DFT results

We ran r2SCAN meta-GGA on an O atom (bonded to 1 Ga and 3 Zn; 2.97 Å from the defect) at interstitial H (charge +1; as a hydroxyl; nearest metals Zn at 2.4 Å, In at 2.6 Å, Zn at 2.6 Å, Zn at 2.8 Å and In at 2.9 Å) in low-density a-InGaZnO4 (ρ = 5.24 g/cm³) (remark: not checked against measurements; a learned potential made the glass; without the cell's charged background, about 0.2 eV higher per unit of positive charge; with the core hole its sign may differ) and found that its initial-state O 1s binding-energy shift (relative to its element's mean in the defect-free film) is 0.47 eV and its initial-state O 1s binding-energy shift (relative to the same atom without the defect) is 0.46 eV.